DFT results

a mean-field microkinetic model on optB88-vdW//rev-vdW-DF2 (worse than guessing on published processes) predicts that thermal ALD of NbSi2 on Si-terminated NbSi2(10-12) from NbCp(CO)4, then Si2Cl6, then H2 (doses: 10 Pa for 2 s then 100 Pa for 10 s then 100 Pa for 10 s, with 5 s purges) (remark: this model missed its lab check; the model has no sink for the precursor's carbon, so any that stays limits growth; saturation is unsure, as dense layers rebuild the surface; no growth of NbSi2, with solid C favoured; that may be false, as this functional puts deposition too far uphill) has a net growth per cycle (GPC) of Nb at 400 °C of 0.00 atoms/nm² and a net growth per cycle (GPC) of Si at 400 °C of 0.00 atoms/nm².